Relaxed structures from a DFT study of C at the coincidence interface of Cu(111) with two sheets of 2H-MoS2

They can include metastable forms and reference structures, such as a clean host or a free molecule. Learned potentials proposed many of the starting structures, and made any amorphous part.

A slab (Cu113Mo24S48), relaxed in r2SCAN+rVV10 with the first 31 atoms held:
185
Lattice="-10.0695 4.3602 0 1.2587 -10.9005 0 0 0 34.94" pbc="T T F"
S -2.632 -4.004 15.807
S -2.004 -9.453 15.914
S -7.037 -7.277 15.914
S -3.888 -6.866 15.863
S -0.783 -6.52 15.862
S -8.925 -4.731 15.922
S -5.735 -4.347 15.862
S -7.664 -1.823 15.914
S -4.482 -1.485 15.863
S -1.377 -1.145 15.862
S -9.594 0.7 15.863
S -6.408 1.083 15.93
Cu -3.868 -6.248 18.131
Cu -1.297 -6.196 18.132
Cu -5.197 -4.064 18.132
Cu -2.632 -4.004 18.092
Cu -0.07 -3.953 18.131
Cu -3.956 -1.811 18.131
Cu -1.401 -1.752 18.132
Cu -2.593 -8.385 18.216
Cu -6.429 -6.229 18.224
Cu -8.876 -1.82 18.224
Cu -6.445 -1.847 18.216
Cu -7.649 0.378 18.24
Cu -5.176 0.36 18.24
Cu -2.66 0.397 18.224
Cu -6.398 2.511 18.24
Cu -8.926 2.58 18.216
Cu 1.122 -10.512 18.276
Cu -0.074 -8.361 18.276
Cu -7.683 -4.04 18.276
S -3.682 -8.735 6.507
S -0.535 -8.372 6.507
S -8.717 -6.555 6.507
S -5.57 -6.191 6.508
S -2.423 -5.828 6.508
S -7.458 -3.648 6.507
S -4.311 -3.285 6.508
S -1.164 -2.922 6.508
S -9.346 -1.105 6.508
S -6.199 -0.741 6.507
S -3.052 -0.378 6.508
S -8.087 1.802 6.507
Mo -2.003 -9.462 8.064
Mo -7.038 -7.282 8.064
Mo -3.892 -6.919 8.065
Mo -0.745 -6.555 8.065
Mo -8.926 -4.738 8.064
Mo -5.78 -4.375 8.065
Mo -2.633 -4.011 8.066
Mo -7.668 -1.831 8.064
Mo -4.521 -1.468 8.065
Mo -1.374 -1.104 8.065
Mo -9.555 0.712 8.065
Mo -6.409 1.075 8.064
S -3.682 -8.736 9.623
S -0.535 -8.373 9.623
S -8.716 -6.554 9.623
S -5.57 -6.192 9.623
S -2.423 -5.829 9.623
S -7.459 -3.648 9.623
S -4.312 -3.285 9.623
S -1.164 -2.921 9.623
S -9.345 -1.105 9.623
S -6.2 -0.741 9.623
S -3.052 -0.378 9.623
S -8.086 1.802 9.623
S -3.911 -6.928 12.729
S -0.73 -6.565 12.73
S -5.8 -4.37 12.731
S -2.632 -4.004 12.682
S -4.525 -1.434 12.729
S -1.365 -1.077 12.731
S -9.529 0.71 12.729
S -2.006 -9.441 12.759
S -7.047 -7.284 12.759
S -8.925 -4.731 12.772
S -7.653 -1.828 12.759
S -6.408 1.083 12.765
Mo -3.687 -8.723 14.316
Mo -0.538 -8.361 14.322
Mo -8.715 -6.553 14.322
Mo -5.572 -6.181 14.295
Mo -2.429 -5.817 14.251
Mo -7.452 -3.638 14.322
Mo -4.303 -3.273 14.251
Mo -1.163 -2.923 14.251
Mo -9.345 -1.102 14.295
Mo -6.191 -0.731 14.316
Mo -3.047 -0.369 14.295
Mo -8.087 1.802 14.316
Cu -5.133 -6.909 20.229
Cu -2.608 -6.903 20.197
Cu -6.403 -4.748 20.249
Cu -3.885 -4.742 20.152
Cu -1.37 -4.72 20.152
Cu -5.156 -2.578 20.196
Cu -2.646 -2.552 20.152
Cu -0.137 -2.533 20.197
Cu -8.938 -0.357 20.228
Cu -3.899 -0.386 20.23
Cu -1.365 -9.089 20.277
Cu -7.676 -6.904 20.276
Cu -0.106 -6.898 20.25
Cu -8.927 -4.732 20.32
Cu -7.672 -2.562 20.275
Cu -6.416 -0.385 20.251
Cu -1.392 -0.368 20.251
Cu -7.676 1.822 20.251
Cu -5.135 1.811 20.252
Cu -2.631 -5.454 22.237
Cu -3.892 -3.287 22.237
Cu -1.386 -3.28 22.238
Cu -0.121 -9.832 22.325
Cu -3.879 -7.638 22.275
Cu -1.377 -7.638 22.293
Cu -7.661 -5.461 22.322
Cu -5.136 -5.458 22.27
Cu -0.131 -5.447 22.27
Cu -8.938 -3.274 22.322
Cu -6.409 -3.285 22.289
Cu -7.683 -1.095 22.288
Cu -5.157 -1.117 22.274
Cu -2.64 -1.117 22.273
Cu -0.121 -1.103 22.292
Cu -8.938 1.09 22.271
Cu -6.409 1.078 22.282
Cu -3.893 1.063 22.295
Cu -7.657 3.265 22.29
Cu -2.63 -8.385 24.34
Cu -6.399 -6.194 24.343
Cu -3.884 -6.193 24.322
Cu -1.38 -6.19 24.327
Cu -5.153 -4.014 24.326
Cu -2.638 -4.012 24.31
Cu -0.124 -4.004 24.321
Cu -8.942 -1.824 24.344
Cu -6.424 -1.835 24.333
Cu -3.901 -1.842 24.324
Cu -1.378 -1.835 24.331
Cu -5.158 0.335 24.335
Cu -7.675 0.352 24.328
Cu -8.922 2.531 24.337
Cu -6.4 2.524 24.333
Cu 1.141 -10.557 24.365
Cu -0.124 -8.381 24.366
Cu -7.677 -4.014 24.356
Cu -2.638 0.334 24.356
Cu -1.361 -9.122 26.43
Cu -7.675 -6.917 26.391
Cu -5.148 -6.924 26.378
Cu -2.635 -6.93 26.372
Cu -0.124 -6.931 26.387
Cu -8.953 -4.755 26.434
Cu -6.416 -4.74 26.38
Cu -3.896 -4.743 26.37
Cu -1.382 -4.739 26.366
Cu -7.679 -2.562 26.383
Cu -5.161 -2.563 26.374
Cu -2.638 -2.561 26.365
Cu -0.122 -2.556 26.372
Cu -8.938 -0.373 26.377
Cu -6.421 -0.386 26.379
Cu -3.894 -0.383 26.385
Cu -1.38 -0.364 26.424
Cu -7.667 1.8 26.378
Cu -5.151 1.793 26.378
Cu -3.897 -7.652 28.418
Cu -1.392 -7.631 28.395
Cu -7.65 -5.469 28.399
Cu -5.149 -5.469 28.417
Cu -2.643 -5.464 28.412
Cu -0.127 -5.465 28.415
Cu -8.925 -3.267 28.399
Cu -6.418 -3.287 28.419
Cu -3.903 -3.295 28.412
Cu -1.382 -3.287 28.408
Cu -7.674 -1.101 28.421
Cu -5.162 -1.112 28.42
Cu -2.656 -1.13 28.391
Cu -0.111 -1.126 28.395
Cu -8.932 1.069 28.418
Cu -6.422 1.072 28.421
Cu -3.923 1.066 28.397
Cu -7.67 3.253 28.421

A slab (CCu113Mo24S48), relaxed in r2SCAN+rVV10 with the first 31 atoms held:
186
Lattice="-10.0695 4.3602 0 1.2587 -10.9005 0 0 0 34.94" pbc="T T F"
S -2.632 -4.004 15.807
S -2.005 -9.453 15.914
S -7.037 -7.276 15.914
S -3.888 -6.866 15.863
S -0.783 -6.52 15.862
S -8.925 -4.73 15.922
S -5.735 -4.347 15.862
S -7.665 -1.822 15.914
S -4.483 -1.485 15.863
S -1.377 -1.145 15.862
S -9.595 0.7 15.863
S -6.408 1.083 15.93
Cu -3.868 -6.247 18.131
Cu -1.297 -6.195 18.132
Cu -5.197 -4.064 18.132
Cu -2.632 -4.004 18.092
Cu -0.071 -3.953 18.131
Cu -3.956 -1.811 18.131
Cu -1.401 -1.752 18.132
Cu -2.593 -8.385 18.217
Cu -6.429 -6.229 18.224
Cu -8.876 -1.819 18.224
Cu -6.445 -1.847 18.217
Cu -7.65 0.378 18.24
Cu -5.176 0.36 18.24
Cu -2.66 0.397 18.224
Cu -6.398 2.511 18.24
Cu -8.927 2.581 18.217
Cu 1.121 -10.511 18.276
Cu -0.075 -8.361 18.276
Cu -7.684 -4.04 18.276
S -3.684 -8.723 6.504
S -0.538 -8.359 6.504
S -8.719 -6.543 6.504
S -5.572 -6.179 6.504
S -2.426 -5.816 6.505
S -7.46 -3.636 6.504
S -4.313 -3.273 6.505
S -1.167 -2.91 6.505
S -9.348 -1.093 6.504
S -6.201 -0.729 6.504
S -3.055 -0.366 6.504
S -8.09 1.814 6.504
Mo -2.006 -9.45 8.061
Mo -7.041 -7.27 8.061
Mo -3.894 -6.907 8.061
Mo -0.747 -6.543 8.061
Mo -8.929 -4.726 8.06
Mo -5.782 -4.363 8.061
Mo -2.635 -3.999 8.062
Mo -7.67 -1.819 8.061
Mo -4.523 -1.456 8.061
Mo -1.376 -1.092 8.061
Mo -9.558 0.724 8.061
Mo -6.411 1.087 8.06
S -3.684 -8.724 9.619
S -0.537 -8.36 9.619
S -8.718 -6.542 9.619
S -5.573 -6.18 9.619
S -2.425 -5.817 9.619
S -7.461 -3.636 9.619
S -4.314 -3.272 9.619
S -1.166 -2.909 9.62
S -9.348 -1.093 9.619
S -6.202 -0.729 9.619
S -3.055 -0.365 9.619
S -8.089 1.815 9.619
S -3.911 -6.928 12.729
S -0.73 -6.565 12.73
S -5.8 -4.371 12.73
S -2.632 -4.004 12.682
S -4.525 -1.434 12.729
S -1.365 -1.077 12.73
S -9.529 0.71 12.729
S -2.006 -9.441 12.759
S -7.048 -7.284 12.759
S -8.926 -4.731 12.774
S -7.654 -1.827 12.758
S -6.408 1.083 12.766
Mo -3.686 -8.724 14.316
Mo -0.54 -8.361 14.322
Mo -8.715 -6.554 14.322
Mo -5.573 -6.181 14.294
Mo -2.428 -5.817 14.251
Mo -7.451 -3.637 14.321
Mo -4.303 -3.274 14.251
Mo -1.164 -2.922 14.251
Mo -9.345 -1.103 14.295
Mo -6.192 -0.732 14.316
Mo -3.047 -0.369 14.294
Mo -8.087 1.803 14.317
Cu -5.133 -6.909 20.228
Cu -2.609 -6.903 20.195
Cu -0.102 -6.9 20.25
Cu -3.883 -4.743 20.153
Cu -1.37 -4.722 20.152
Cu -5.156 -2.578 20.196
Cu -2.647 -2.556 20.151
Cu -0.137 -2.536 20.197
Cu -8.937 -0.356 20.23
Cu -3.9 -0.391 20.226
Cu -1.392 -0.37 20.25
Cu -1.363 -9.092 20.274
Cu -7.675 -6.902 20.277
Cu -8.924 -4.731 20.321
Cu -6.402 -4.748 20.253
Cu -7.669 -2.562 20.278
Cu -6.416 -0.383 20.251
Cu -7.677 1.822 20.251
Cu -5.137 1.811 20.251
Cu -2.627 -5.463 22.243
Cu -3.896 -3.298 22.239
Cu -1.385 -3.286 22.236
Cu -0.116 -9.835 22.321
Cu -3.88 -7.639 22.274
Cu -1.375 -7.643 22.282
Cu -7.657 -5.464 22.329
Cu -5.135 -5.462 22.273
Cu -0.126 -5.451 22.27
Cu -8.935 -3.274 22.328
Cu -6.405 -3.287 22.294
Cu -7.682 -1.098 22.292
Cu -5.162 -1.123 22.277
Cu -2.645 -1.127 22.265
Cu -0.118 -1.108 22.286
Cu -8.937 1.09 22.28
Cu -6.411 1.074 22.283
Cu -3.895 1.058 22.281
Cu -7.656 3.265 22.292
Cu -2.634 -8.381 24.319
Cu -3.888 -6.194 24.325
Cu -1.368 -6.204 24.334
Cu -5.168 -4.024 24.349
Cu -2.64 -4.022 24.305
Cu -0.12 -4.009 24.32
Cu -3.907 -1.855 24.321
Cu -1.377 -1.844 24.312
Cu -7.676 0.348 24.332
Cu -5.159 0.331 24.327
Cu -2.635 0.332 24.322
Cu -8.923 2.541 24.349
Cu -6.404 2.527 24.331
Cu 1.149 -10.547 24.371
Cu -0.107 -8.387 24.366
Cu -6.404 -6.192 24.359
Cu -7.685 -4.022 24.356
Cu -8.937 -1.834 24.358
Cu -6.437 -1.845 24.354
Cu -1.384 -9.103 26.338
Cu -1.374 -0.399 26.34
Cu -7.678 -6.925 26.415
Cu -5.154 -6.92 26.392
Cu -2.634 -6.917 26.369
Cu -0.124 -6.943 26.406
Cu -6.479 -4.759 26.417
Cu -3.905 -4.74 26.377
Cu -1.376 -4.731 26.356
Cu -7.721 -2.617 26.421
Cu -5.156 -2.565 26.389
Cu -2.638 -2.573 26.357
Cu -0.111 -2.567 26.37
Cu -8.921 -0.394 26.389
Cu -6.406 -0.401 26.381
Cu -3.887 -0.385 26.361
Cu -7.656 1.778 26.377
Cu -5.152 1.798 26.366
C -7.931 -4.168 27.72
Cu 0.385 -9.54 27.915
Cu -3.824 -7.657 28.416
Cu -1.349 -7.611 28.405
Cu -2.594 -5.441 28.408
Cu -0.149 -5.328 28.434
Cu -3.851 -3.258 28.421
Cu -1.371 -3.227 28.405
Cu -5.083 -1.096 28.42
Cu -0.077 -1.107 28.408
Cu -2.568 -1.048 28.366
Cu -8.894 1.103 28.424
Cu -6.305 1.06 28.415
Cu -3.789 1.096 28.369
Cu -7.55 3.15 28.446
Cu -5.024 -5.49 28.455
Cu -6.346 -3.258 28.492
Cu -7.613 -0.997 28.455
Cu -7.411 -5.704 28.647
Cu -8.998 -2.953 28.654

A slab (Cu113Mo24S48), relaxed in r2SCAN+rVV10 with the first 31 atoms held:
185
Lattice="-10.0695 4.3602 0 1.2587 -10.9005 0 0 0 34.94" pbc="T T F"
S -2.632 -4.004 15.807
S -2.005 -9.453 15.914
S -7.037 -7.276 15.914
S -3.888 -6.866 15.863
S -0.783 -6.52 15.862
S -8.925 -4.73 15.922
S -5.735 -4.347 15.862
S -7.665 -1.822 15.914
S -4.483 -1.485 15.863
S -1.377 -1.145 15.862
S -9.595 0.7 15.863
S -6.408 1.083 15.93
Cu -3.868 -6.247 18.131
Cu -1.297 -6.195 18.132
Cu -5.197 -4.064 18.132
Cu -2.632 -4.004 18.092
Cu -0.071 -3.953 18.131
Cu -3.956 -1.811 18.131
Cu -1.401 -1.752 18.132
Cu -2.593 -8.385 18.217
Cu -6.429 -6.229 18.224
Cu -8.876 -1.819 18.224
Cu -6.445 -1.847 18.217
Cu -7.65 0.378 18.24
Cu -5.176 0.36 18.24
Cu -2.66 0.397 18.224
Cu -6.398 2.511 18.24
Cu -8.927 2.581 18.217
Cu 1.121 -10.511 18.276
Cu -0.075 -8.361 18.276
Cu -7.684 -4.04 18.276
S -3.69 -8.75 6.514
S -0.544 -8.387 6.514
S -8.725 -6.57 6.513
S -5.578 -6.207 6.514
S -2.432 -5.843 6.515
S -7.466 -3.663 6.514
S -4.319 -3.3 6.515
S -1.173 -2.937 6.514
S -9.355 -1.12 6.514
S -6.208 -0.757 6.514
S -3.061 -0.393 6.514
S -8.096 1.787 6.514
Mo -2.012 -9.477 8.071
Mo -7.047 -7.297 8.07
Mo -3.901 -6.934 8.072
Mo -0.753 -6.57 8.072
Mo -8.935 -4.753 8.071
Mo -5.788 -4.39 8.072
Mo -2.641 -4.027 8.073
Mo -7.676 -1.847 8.071
Mo -4.529 -1.483 8.072
Mo -1.383 -1.12 8.071
Mo -9.564 0.697 8.071
Mo -6.418 1.06 8.071
S -3.691 -8.751 9.629
S -0.543 -8.387 9.63
S -8.724 -6.569 9.629
S -5.579 -6.207 9.63
S -2.432 -5.844 9.63
S -7.467 -3.663 9.629
S -4.32 -3.3 9.63
S -1.172 -2.936 9.63
S -9.354 -1.12 9.63
S -6.208 -0.756 9.629
S -3.06 -0.393 9.63
S -8.095 1.787 9.629
S -3.912 -6.93 12.729
S -0.731 -6.566 12.731
S -5.801 -4.372 12.731
S -2.633 -4.005 12.682
S -4.526 -1.435 12.729
S -1.366 -1.078 12.731
S -9.53 0.709 12.729
S -2.007 -9.442 12.759
S -7.048 -7.286 12.759
S -8.926 -4.732 12.772
S -7.654 -1.829 12.759
S -6.409 1.081 12.766
Mo -3.687 -8.724 14.316
Mo -0.539 -8.363 14.322
Mo -8.716 -6.554 14.322
Mo -5.573 -6.182 14.295
Mo -2.43 -5.818 14.25
Mo -7.453 -3.639 14.322
Mo -4.303 -3.274 14.251
Mo -1.164 -2.923 14.25
Mo -9.346 -1.103 14.295
Mo -6.192 -0.733 14.316
Mo -3.048 -0.37 14.295
Mo -8.088 1.801 14.316
Cu -5.132 -6.91 20.228
Cu -2.606 -6.901 20.196
Cu -3.882 -4.742 20.153
Cu -1.369 -4.718 20.153
Cu -5.154 -2.578 20.196
Cu -2.646 -2.553 20.153
Cu -0.137 -2.533 20.196
Cu -8.937 -0.355 20.228
Cu -3.9 -0.387 20.229
Cu -7.676 1.823 20.25
Cu -5.135 1.811 20.25
Cu -1.363 -9.089 20.277
Cu -7.675 -6.902 20.277
Cu -0.103 -6.897 20.251
Cu -8.926 -4.731 20.321
Cu -6.402 -4.748 20.251
Cu -7.67 -2.561 20.278
Cu -6.415 -0.383 20.25
Cu -1.392 -0.367 20.251
Cu -2.624 -5.455 22.241
Cu -3.89 -3.292 22.241
Cu -1.383 -3.277 22.241
Cu -0.118 -9.832 22.326
Cu -3.873 -7.64 22.275
Cu -1.373 -7.638 22.289
Cu -7.659 -5.459 22.326
Cu -5.13 -5.461 22.27
Cu -0.125 -5.445 22.27
Cu -8.934 -3.274 22.326
Cu -6.406 -3.285 22.289
Cu -7.681 -1.092 22.29
Cu -5.158 -1.119 22.275
Cu -2.642 -1.119 22.269
Cu -0.119 -1.102 22.289
Cu -8.936 1.093 22.274
Cu -6.408 1.079 22.28
Cu -3.893 1.062 22.289
Cu -7.653 3.266 22.29
Cu -2.621 -8.386 24.337
Cu -6.402 -6.189 24.343
Cu -3.877 -6.195 24.322
Cu -1.368 -6.198 24.33
Cu -5.157 -4.019 24.331
Cu -2.633 -4.015 24.313
Cu -0.122 -4.003 24.322
Cu -8.935 -1.832 24.346
Cu -6.426 -1.84 24.339
Cu -3.9 -1.849 24.322
Cu -1.375 -1.829 24.33
Cu -5.156 0.333 24.329
Cu -2.632 0.336 24.344
Cu -7.675 0.356 24.329
Cu -8.923 2.541 24.338
Cu -6.396 2.528 24.329
Cu 1.146 -10.539 24.372
Cu -0.103 -8.388 24.373
Cu -7.685 -4.02 24.373
Cu -1.349 -9.109 26.38
Cu -7.68 -6.897 26.379
Cu -5.154 -6.92 26.373
Cu -2.628 -6.93 26.375
Cu -0.108 -6.947 26.378
Cu -6.437 -4.74 26.378
Cu -3.893 -4.745 26.368
Cu -1.377 -4.74 26.368
Cu -7.689 -2.584 26.382
Cu -5.162 -2.566 26.376
Cu -2.638 -2.563 26.369
Cu -0.117 -2.553 26.376
Cu -8.931 -0.385 26.374
Cu -6.413 -0.383 26.376
Cu -3.891 -0.384 26.374
Cu -1.362 -0.362 26.377
Cu -7.67 1.798 26.376
Cu -5.152 1.796 26.376
Cu -0.096 -9.816 28.37
Cu -1.374 -7.655 28.405
Cu -3.903 -7.647 28.412
Cu -7.695 -5.452 28.373
Cu -5.163 -5.461 28.401
Cu -2.645 -5.471 28.408
Cu -0.125 -5.478 28.401
Cu -8.934 -3.314 28.377
Cu -6.423 -3.291 28.407
Cu -3.895 -3.283 28.41
Cu -1.377 -3.294 28.409
Cu -7.675 -1.117 28.404
Cu -5.153 -1.106 28.413
Cu -2.629 -1.105 28.401
Cu -0.119 -1.099 28.404
Cu -8.932 1.067 28.413
Cu -6.415 1.072 28.413
Cu -3.889 1.075 28.404
Cu -7.682 3.257 28.403

A slab (CCu113Mo24S48), relaxed in r2SCAN+rVV10 with the first 31 atoms held:
186
Lattice="-10.0695 4.3602 0 1.2587 -10.9005 0 0 0 34.94" pbc="T T F"
S -2.632 -4.004 15.807
S -2.005 -9.453 15.914
S -7.037 -7.276 15.914
S -3.888 -6.866 15.863
S -0.783 -6.52 15.862
S -8.925 -4.73 15.922
S -5.735 -4.347 15.862
S -7.665 -1.822 15.914
S -4.483 -1.485 15.863
S -1.377 -1.145 15.862
S -9.595 0.7 15.863
S -6.408 1.083 15.93
Cu -3.868 -6.247 18.131
Cu -1.297 -6.195 18.132
Cu -5.197 -4.064 18.132
Cu -2.632 -4.004 18.092
Cu -0.071 -3.953 18.131
Cu -3.956 -1.811 18.131
Cu -1.401 -1.752 18.132
Cu -2.593 -8.385 18.217
Cu -6.429 -6.229 18.224
Cu -8.876 -1.819 18.224
Cu -6.445 -1.847 18.217
Cu -7.65 0.378 18.24
Cu -5.176 0.36 18.24
Cu -2.66 0.397 18.224
Cu -6.398 2.511 18.24
Cu -8.927 2.581 18.217
Cu 1.121 -10.511 18.276
Cu -0.075 -8.361 18.276
Cu -7.684 -4.04 18.276
S -3.672 -8.73 6.515
S -0.525 -8.366 6.515
S -8.707 -6.55 6.515
S -5.56 -6.186 6.515
S -2.413 -5.823 6.516
S -7.448 -3.643 6.515
S -4.301 -3.28 6.516
S -1.155 -2.916 6.516
S -9.336 -1.099 6.515
S -6.189 -0.736 6.515
S -3.043 -0.373 6.515
S -8.078 1.807 6.515
Mo -1.994 -9.456 8.072
Mo -7.029 -7.276 8.072
Mo -3.882 -6.913 8.073
Mo -0.735 -6.55 8.073
Mo -8.917 -4.733 8.072
Mo -5.77 -4.37 8.073
Mo -2.623 -4.006 8.074
Mo -7.658 -1.826 8.072
Mo -4.511 -1.462 8.073
Mo -1.364 -1.099 8.073
Mo -9.546 0.717 8.073
Mo -6.399 1.081 8.072
S -3.672 -8.731 9.63
S -0.525 -8.367 9.63
S -8.706 -6.549 9.63
S -5.561 -6.186 9.63
S -2.413 -5.824 9.631
S -7.449 -3.643 9.63
S -4.302 -3.279 9.631
S -1.154 -2.916 9.631
S -9.336 -1.1 9.63
S -6.19 -0.736 9.63
S -3.043 -0.372 9.631
S -8.077 1.808 9.63
S -3.911 -6.928 12.729
S -0.731 -6.565 12.73
S -5.8 -4.371 12.732
S -2.631 -4.005 12.683
S -4.524 -1.434 12.729
S -1.365 -1.077 12.73
S -9.53 0.711 12.729
S -2.006 -9.441 12.759
S -7.047 -7.284 12.76
S -8.925 -4.731 12.773
S -7.653 -1.828 12.759
S -6.408 1.083 12.766
Mo -3.686 -8.723 14.317
Mo -0.538 -8.361 14.321
Mo -8.716 -6.553 14.322
Mo -5.572 -6.181 14.296
Mo -2.429 -5.818 14.251
Mo -7.452 -3.638 14.323
Mo -4.303 -3.273 14.251
Mo -1.163 -2.922 14.252
Mo -9.346 -1.102 14.294
Mo -6.191 -0.731 14.317
Mo -3.046 -0.369 14.295
Mo -8.087 1.802 14.316
Cu -3.885 -4.744 20.148
Cu -1.37 -4.721 20.147
Cu -5.131 -6.915 20.228
Cu -2.607 -6.909 20.195
Cu -6.401 -4.747 20.246
Cu -5.157 -2.576 20.195
Cu -2.644 -2.552 20.15
Cu -0.131 -2.531 20.194
Cu -8.94 -0.357 20.233
Cu -3.898 -0.389 20.232
Cu -1.389 -0.37 20.249
Cu -1.363 -9.097 20.278
Cu -7.671 -6.901 20.279
Cu -0.109 -6.899 20.252
Cu -8.924 -4.731 20.322
Cu -7.676 -2.56 20.273
Cu -6.418 -0.384 20.255
Cu -7.674 1.819 20.254
Cu -5.135 1.804 20.258
Cu -2.623 -5.471 22.226
Cu -3.888 -3.294 22.215
Cu -1.366 -3.282 22.227
Cu -0.114 -9.837 22.324
Cu -1.376 -7.651 22.292
Cu -3.875 -7.641 22.283
Cu -7.653 -5.457 22.324
Cu -5.135 -5.473 22.261
Cu -0.131 -5.452 22.277
Cu -8.94 -3.27 22.323
Cu -6.418 -3.28 22.28
Cu -7.681 -1.093 22.298
Cu -5.155 -1.113 22.281
Cu -2.633 -1.121 22.274
Cu -0.112 -1.105 22.292
Cu -8.931 1.086 22.279
Cu -6.405 1.08 22.296
Cu -3.889 1.058 22.305
Cu -7.655 3.259 22.292
Cu -1.37 -6.21 24.336
Cu -5.207 -4.057 24.293
Cu -2.575 -4.058 24.268
Cu -0.106 -4.016 24.333
Cu -3.891 -1.832 24.328
Cu -1.356 -1.831 24.341
Cu -7.664 0.358 24.349
Cu -8.923 2.521 24.346
Cu -6.401 2.542 24.35
Cu 1.145 -10.563 24.362
Cu -2.636 -8.368 24.355
Cu -0.119 -8.38 24.362
Cu -6.41 -6.208 24.351
Cu -3.885 -6.189 24.355
Cu -7.683 -4.015 24.362
Cu -8.93 -1.826 24.356
Cu -6.429 -1.823 24.35
Cu -5.152 0.347 24.353
Cu -2.637 0.339 24.357
C -3.88 -3.511 25.512
Cu -1.376 -9.1 26.404
Cu -7.653 -6.905 26.398
Cu -5.135 -6.9 26.402
Cu -2.643 -6.902 26.399
Cu -0.133 -6.908 26.395
Cu -8.925 -4.727 26.407
Cu -6.386 -4.742 26.407
Cu -1.405 -4.735 26.392
Cu -7.684 -2.552 26.416
Cu -0.098 -2.553 26.407
Cu -8.935 -0.37 26.393
Cu -6.419 -0.361 26.412
Cu -3.895 -0.358 26.419
Cu -1.36 -0.365 26.411
Cu -7.664 1.81 26.399
Cu -5.151 1.813 26.405
Cu -5.2 -2.542 26.464
Cu -2.582 -2.528 26.464
Cu -0.121 -9.813 28.449
Cu -3.893 -7.619 28.431
Cu -1.388 -7.631 28.428
Cu -7.668 -5.455 28.431
Cu -0.125 -5.45 28.421
Cu -5.132 -5.445 28.423
Cu -2.654 -5.443 28.419
Cu -8.943 -3.277 28.445
Cu -7.677 -1.1 28.442
Cu -0.113 -1.097 28.439
Cu -8.915 1.087 28.442
Cu -6.406 1.087 28.447
Cu -7.662 3.268 28.428
Cu -6.421 -3.291 28.472
Cu -3.893 -3.299 28.462
Cu -1.368 -3.289 28.467
Cu -5.157 -1.094 28.467
Cu -2.634 -1.089 28.469
Cu -3.897 1.088 28.454
